Computed values

1. Si dangling bond (backed by two O and one Si) with added SH near the interface of SiO2 on Si(001) (model 2), a-SiO2 side of interface 1, d = 0.9 Å: HISS (remark: one site in one model; the defect moves or rebonds away from this site; the site was built around H, so may be tight; a lower structure may be missing; its depth differs with its charge; not checked against measurements) passivation reaction energy (negative if exothermic) exchanging atoms with orthorhombic S8 and H2 molecules (Fermi level at mid-gap of Si) -0.92 eV, passivation reaction energy (negative if exothermic) from H2S, releasing 1/2 H2 (Fermi level at mid-gap of Si) -0.43 eV
2. amorphous In-Zn oxide (In:Zn = 1:5), O atom (neighbours Zn at 1.97 Å (which has 4 O), Zn at 1.98 Å (4 O), Zn at 2.09 Å (4 O), In at 2.10 Å (6 O)), defect-free, quenched sample 6, 1 eV broadening, energy scale calibrated to ZnO's measured peak: LAK with a full core hole on r2SCAN geometries (remark: such values missed their lab check; a learned potential made the glass) onset of the O K-edge absorption (where the cross-section reaches 0.25 Mb) 532.12 eV, centroid of the O K-edge absorption (over 528 to 548 eV) 538.65 eV, peak energy of the O K-edge absorption (1st of 4 peaks) 533.7 eV, peak energy of the O K-edge absorption (2nd of 4 peaks) 537.9 eV, peak energy of the O K-edge absorption (3rd of 4 peaks) 543.5 eV, peak energy of the O K-edge absorption (4th of 4 peaks) 547.2 eV
3. non-crystalline Ga2O3, O atom (bonded to 3 Ga; 2.99 Å from the defect) at an O vacancy holding one H (charge -1; as H on metal; the missing O was bonded to 3 Ga; nearest metals Ga at 1.5 Å, Ga at 1.7 Å, Ga at 2.0 Å, Ga at 3.1 Å and Ga at 3.3 Å): DFT (r2SCAN) (remark: not checked against measurements; a learned potential made the glass; metals trap two of the electrons; without the cell's charged background, about 0.2 eV higher per unit of positive charge; with the core hole its sign may differ) initial-state O 1s binding-energy shift (relative to its element's mean in the defect-free film) 0.39 eV, initial-state O 1s binding-energy shift (relative to the same atom without the defect) 0.03 eV
4. clean ZrN(100) surface after uptake of 7.2 O atoms/nm², reaction O(g) → O(surface), cell area 0.84 nm²: RPBE//r2SCAN+rVV10 (remark: not checked against measurements; a rebuilt layer, which a real surface needn't reach; the slab may be too thin) mean reaction energy (from zero up to this coverage) -6.61 eV
5. amorphous SiO2 surface with 4.1 OH groups per nm², band of the skeletal bend at CH bonded to two C and Hf (mixed with the skeletal bend at Hf bonded to five C, N and two O; bend of CH bonded to two C and Hf; 2 modes per cell) at the reacting site before the step O-H* + (O)2Hf(C5H5)(NMe2)* → (O)3Hf(C5H5)* + HNMe2 (earlier: HfCp(NMe2)3 binds at O-H and loses NMe2 as HNMe2, then the grafted group loses NMe2 as HNMe2 to another O-H), simulation cell of 1.5 nm²: rev-vdW-DF2 (remark: not checked against measurements; one small patch, and a learned potential made the glass) infrared intensity (per cell, field normal to the surface) 0.2 km/mol
6. 5-atom Zn cluster on the bare MgO(100) surface, unreacted with the surface: r2SCAN+rVV10 (remark: this method missed its lab check; a larger cell may hold a lower, longer shape) energy of the heaped or upright form less the flat-lying form -0.14 eV
7. gaseous Pt(OH)(dmap), name: (1-dimethylamino-2-propoxo)(hydroxo)platinum: ωB97M-V//ωB97X-D3(BJ) electronic energy of the triplet relative to the singlet 0.42 eV
8. P6_3mc GaN with a substitutional Sc_Ga concentration of 6.1×10²⁰ cm⁻³ (1.39% of Ga sites), neutral dopants arranged periodically, fixed undoped r2SCAN cell, without spin-orbit interaction: LAK on r2SCAN geometries (remark: not checked against measurements) dopant scattering potential for electrons (rms matrix element times cell volume, between states 0.40 Å⁻¹ apart and 0.65 eV from the band edge) 33 eV Å³
9. amorphous InGaO_x (In/Ga = 2/1), O atom (bonded to 2 In and 1 Ga; to 3 In and 1 Ga without the defect; 3.54 Å from the defect) at an O vacancy holding two H (charge 0; as two H on metals; the missing O was bonded to 2 In and 1 Ga; nearest metals Ga at 1.9 Å, In at 2.0 Å, In at 2.1 Å, In at 3.4 Å and In at 3.8 Å): HSE06 on r2SCAN geometries (remark: such values missed their lab check; a learned potential made the glass; the structure isn't a minimum in HSE06; includes a lasting rearrangement of the glass) quadrupole coupling C_Q of ¹⁷O 1.93 MHz
10. Si–Si bond rupture in aqueous medium with HF2⁻ as the etching species (silicon represented by the cluster SiF3–Si(OH)3), 3 additional explicit water molecules, 1 M etchant, associative mechanism: PBE0-D3(BJ)/SMD//B3LYP-D4 (remark: this method missed its lab check) Gibbs energy of the reactant complex relative to the separated reactants (25 °C) -2.1 kJ/mol, Gibbs energy of the first intermediate relative to the separated reactants (adduct, 25 °C) -20.3 kJ/mol, Gibbs energy of the second transition state relative to the separated reactants (Si-F forms and H transfer, 25 °C) 4.7 kJ/mol, Gibbs energy of the second intermediate relative to the separated reactants (adduct, 25 °C) -5.1 kJ/mol, Gibbs energy of the third transition state relative to the separated reactants (Si-Si breaks, 25 °C) 52.0 kJ/mol, Gibbs energy of the third intermediate relative to the separated reactants (with the bond broken and a new group on the center, 25 °C) 39.8 kJ/mol
11. monoclinic HfO2, Sc_Hf–N_O pair, charge +1, spin 1/2, on the O site with 3 Hf at a mean 2.08 Å, about C1 symmetry, nucleus: O with 2 Hf at 2.02 to 2.10 Å and 1 Sc at 2.10 Å, 2.63 Å from the atom with the most spin: hybrid DFT (HSE06) net p spin on the atom (in its PAW sphere) 0.019 electrons
12. Ge on Hf's site near the interface of monoclinic HfO2(001) on amorphous SiO2, 0.5 Å into the monoclinic HfO2 from interface 2, at a site bonded to 7 O, Fermi level at the VBM of monoclinic HfO2, against Ge and hcp Hf: DFT (r2SCAN) (remark: one site in one model; not checked against measurements) formation energy (charge +2) 5.45 eV, formation energy (charge 0) 6.24 eV, formation energy (charge -1) 9.91 eV, formation energy (charge -2) 12.94 eV